crystal	system	method	remark	surface work function in the presence of the adsorbate [eV]
adsorbate-free Mo(110)	intact adsorbed Si2H6, 0.89 nm⁻² coverage	r2SCAN on r2SCAN+rVV10 geometries	partly dissociated, with a bond stretched by over 18%; at best metastable, as a reacted form is lower	4.42